Ni(111) deposited on PbWO₄(101) was studied in r²SCAN+rVV10, where its vertical distance across the interface equals 2.05 Å.
Within r²SCAN+rVV10, a HfIr₃(110)/Bi₂MgO₆(110) stack (remark: this method failed a lab check: work of separation) is found to have a separation work of 5.00 J/m^2.
Pnma Ru2Si(100) on R-3m Bi2Se3(0001) was studied in r²SCAN+rVV10 with HSE06 band edges (remark: this method failed a lab check: a barrier's change between two metals on one substrate), where its Schottky barrier height for holes equals 0.965 eV.
Within r²SCAN+rVV10, a LaCu₂(101̄1)/GaAs(110) stack is found to have a minimum interfacial distance of 2.39 Å and a potential step due to the interface dipole of -1.40 eV.
Ia-3 Pr2O3(110) on F-43m InP(110) was studied in r²SCAN+rVV10 with HSE06 band edges (remark: 4f levels left out), where its Ev(Pr₂O₃) - Ev(InP) equals -2.41 eV and its Ec(Pr₂O₃) - Ec(InP) equals 1.25 eV.
a Li(110)/Pd₃B(010) stack, fit 3 was studied in r²SCAN+rVV10, where its separation work equals 2.79 J/m^2, its minimum interfacial distance equals 2.41 Å and its contact potential across the interface equals -1.06 eV.
Within r²SCAN+rVV10 with HSE06 band edges, SrMg₂Sb₂(0001) on a BaO(100) substrate is found to have an Ev(SrMg₂Sb₂) - Ev(BaO) of 2.72 eV and an Ec(SrMg₂Sb₂) - Ec(BaO) of 0.786 eV.
Within r²SCAN+rVV10 with HSE06 band edges, P63mc AlN(11-20) on Pna21 CdP2(100) is found to have an Ev(AlN) - Ev(CdP₂) of -1.69 eV and an Ec(AlN) - Ec(CdP₂) of 1.84 eV.